Calculated properties

At the detailed balance with unit sticking on rev-vdW-DF2 level, SiHF$_{3}$* on Mo(321) (remark: this method missed its lab check on binding energies; some starts fell apart, so it may be short-lived) shows a log10 k$_{des}$(200 °C) in s⁻¹ of 12.1, a log10 k$_{des}$(300 °C) in s⁻¹ of 12.6 and a log10 k$_{des}$(400 °C) in s⁻¹ of 12.9.
At the detailed balance with unit sticking on rev-vdW-DF2 level, the cyclic adsorbate cyclo[CHCHCHCHCHCHCHCH] on a Cu(111) slab (remark: this method missed its lab check on binding energies) shows a log10 k$_{des}$(200 °C) in s⁻¹ of -1.1, a log10 k$_{des}$(300 °C) in s⁻¹ of 2.1 and a log10 k$_{des}$(400 °C) in s⁻¹ of 4.3.
At the detailed balance with unit sticking on r2SCAN+rVV10//rev-vdW-DF2 level, CH$_{2}$NH adsorbed on the Al/Ni-terminated NiAl(110) surface (remark: the same calculation in rev-vdW-DF2 missed its lab check on binding energies) shows a log10 k$_{des}$(200 °C) in s⁻¹ of 3.9, a log10 k$_{des}$(300 °C) in s⁻¹ of 6.3 and a log10 k$_{des}$(400 °C) in s⁻¹ of 8.0.
At the detailed balance with unit sticking on r2SCAN+rVV10//rev-vdW-DF2 level, AlF* on Ru(0001) (remark: the same calculation in rev-vdW-DF2 missed its lab check on binding energies) shows a log10 k$_{des}$(200 °C) in s⁻¹ of -20.1, a log10 k$_{des}$(300 °C) in s⁻¹ of -13.9 and a log10 k$_{des}$(400 °C) in s⁻¹ of -9.6.
At the detailed balance with unit sticking on rev-vdW-DF2 level, Al(CH3)2Cl adsorbed on Al-terminated Al3Ti(110) (remark: this method missed its lab check on binding energies; an adsorbate has partly split; some starts fell apart, so it may be short-lived) shows a log10 k$_{des}$(200 °C) in s⁻¹ of 6.6, a log10 k$_{des}$(300 °C) in s⁻¹ of 8.4 and a log10 k$_{des}$(400 °C) in s⁻¹ of 9.6.
At the detailed balance with unit sticking on optB88-vdW//rev-vdW-DF2 level, SiBrCl$_{3}$(ads) on TiSi(210) (Si-term., b < c < a) (remark: the same calculation in rev-vdW-DF2 missed its lab check on binding energies) shows a log10 k$_{des}$(200 °C) in s⁻¹ of 9.1, a log10 k$_{des}$(300 °C) in s⁻¹ of 10.3 and a log10 k$_{des}$(400 °C) in s⁻¹ of 11.1.
According to detailed balance with unit sticking on rev-vdW-DF2, SiBrCl3 adsorbed on Si-terminated ZrSi2(021) (axes c < a < b) (remark: this method missed its lab check on binding energies) has a log10 k$_{des}$(200 °C) in s⁻¹ of 12.9, a log10 k$_{des}$(300 °C) in s⁻¹ of 13.4 and a log10 k$_{des}$(400 °C) in s⁻¹ of 13.8.
At the detailed balance with unit sticking on rev-vdW-DF2 level, BH$_{2}$OC(CH$_{3}$)(CHC(CH$_{3}$)(O)) on Co(0001) (remark: this method missed its lab check on binding energies) shows a log10 k$_{des}$(200 °C) in s⁻¹ of 1.0, a log10 k$_{des}$(300 °C) in s⁻¹ of 4.2 and a log10 k$_{des}$(400 °C) in s⁻¹ of 6.4.
According to detailed balance with unit sticking on r2SCAN+rVV10//rev-vdW-DF2, CO2 adsorbed on Ni(111) (remark: the same calculation in rev-vdW-DF2 missed its lab check on binding energies) has a log10 k$_{des}$(200 °C) in s⁻¹ of 11.8, a log10 k$_{des}$(300 °C) in s⁻¹ of 12.0 and a log10 k$_{des}$(400 °C) in s⁻¹ of 12.2.
At the detailed balance with unit sticking on RPBE//rev-vdW-DF2 level, SiHCl$_{3}$ on δ-Ni$_{2}$Si(100), Ni-terminated, in the b < a < c axis setting (remark: the same calculation in rev-vdW-DF2 missed its lab check on binding energies; some starts fell apart, so it may be short-lived) shows a log10 k$_{des}$(200 °C) in s⁻¹ of 10.4, a log10 k$_{des}$(300 °C) in s⁻¹ of 11.4 and a log10 k$_{des}$(400 °C) in s⁻¹ of 12.1.
At the detailed balance with unit sticking on r2SCAN+rVV10//rev-vdW-DF2 level, atomic Br adsorbed on Si-terminated C54-TiSi2(111) (remark: the same calculation in rev-vdW-DF2 missed its lab check on binding energies) shows a log10 k$_{des}$(200 °C) in s⁻¹ of -16.6, a log10 k$_{des}$(300 °C) in s⁻¹ of -11.3 and a log10 k$_{des}$(400 °C) in s⁻¹ of -7.6.
According to detailed balance with unit sticking on r2SCAN+rVV10//rev-vdW-DF2, BH$_{2}$N(C(CH$_{3}$)(NCH$_{3}$))(CH$_{3}$) adsorbed on the Rh(111) surface (remark: the same calculation in rev-vdW-DF2 missed its lab check on binding energies; the slab's lower magnetic state isn't used) has a log10 k$_{des}$(200 °C) in s⁻¹ of -16.8, a log10 k$_{des}$(300 °C) in s⁻¹ of -10.4 and a log10 k$_{des}$(400 °C) in s⁻¹ of -6.0.